At the r²SCAN level, an O atom (bonded to 2 In and 2 Ga; 2.81 Å from the defect) at interstitial H (charge +1; as a hydroxyl; nearest metals Zn at 2.5 Å, In at 2.8 Å, In at 2.8 Å, Ga at 3.0 Å and In at 3.1 Å) in amorphous InGaZnO4 (cooled at 270 K/ps) (remark: not checked against measurements; a learned potential made the glass; without the cell's charged background, about 0.2 eV higher per unit of positive charge; with the core hole its sign may differ) shows an O 1s XPS binding energy shift (initial-state approximation) referenced to the mean of all O sites in the defect-free film of 0.56 eV and an O 1s BE shift (initial state only, same atom, defective minus pristine) of 0.11 eV.

At the r²SCAN level, an O atom (bonded to 3 In; to 3 In and 1 Zn without the defect; 2.77 Å from the defect) at an O vacancy holding one H (charge +1; as H on metal; the missing O was bonded to 1 In and 3 Zn; nearest metals Zn at 1.6 Å, Zn at 2.3 Å, In at 2.3 Å, Zn at 2.9 Å and Zn at 3.6 Å) in amorphous In-Zn oxide (In:Zn = 1:2) (remark: not checked against measurements; a learned potential made the glass; includes a lasting rearrangement of the glass; without the cell's charged background, about 0.2 eV higher per unit of positive charge; with the core hole its sign may differ) shows an O 1s XPS binding energy shift (initial-state approximation) referenced to the mean of all O sites in the defect-free film of -0.03 eV and an O 1s BE shift (initial state only, same atom, defective minus pristine) of -0.14 eV.